N2NbTi (P-6m2) | PET-OMAD-S (machine-learned potential) | formation enthalpy: -1.63 eV/atom
Co3Ni2Si10 (C2/m) | MACE-MPA-0 (machine-learned potential) | formation enthalpy: -0.45 eV/atom
Al2NbO6Sr (R32) | DFT-PBEsol | formation enthalpy: -2.72 eV/atom
BaP2Pd2 (P4/mmm) | LAK (remark: doubtful: it includes the strain energy of another functional's geometry) | formation enthalpy: -0.80 eV/atom
PdNiGeSi (Pm) | DFT-PBE | formation enthalpy: -0.39 eV/atom
K3Mn2VO8 (P-3m1) | PBE+U | formation enthalpy: -1.85 eV/atom
MgZn4O5 (I-4m2) | DFT-PBEsol | formation enthalpy: -1.73 eV/atom
ordered CsSn0.5Ge0.5Cl3 (P4/mmm) | MACE-MPA-0 (machine-learned potential) | formation enthalpy: -1.50 eV/atom
AuI (P63mc) | DFT-PBEsol | formation enthalpy: -0.03 eV/atom [lab value: AuI (P42/ncm): formation enthalpy = 0.2 kcal/mol (298 K)]
ordered Sc0.5In0.5N (P4/mmm) | PET-OMat-S (machine-learned potential) | formation enthalpy: -0.79 eV/atom
Al4NP3 (P-43m) | DFT-r2SCAN | formation enthalpy: -0.79 eV/atom
Ag2AlMg (Fm-3m) | PET-OMAD-S (machine-learned potential) | formation enthalpy: -0.20 eV/atom
Bi2F2NbSb (P-6m2) | PET-MAD-S 1.6 (machine-learned potential) (remark: doubtful: it includes the strain energy of another functional's geometry) | formation enthalpy: -0.72 eV/atom
CFe3Hg (Pm-3m) | DFT (LDA) (remark: doubtful) | formation enthalpy: 0.09 eV/atom
ZrNb2CrN4 (Cm) | DFT-PBE | formation enthalpy: -0.91 eV/atom
O3SnZn (Pnma) | DFT-PBEsol | formation enthalpy: -1.59 eV/atom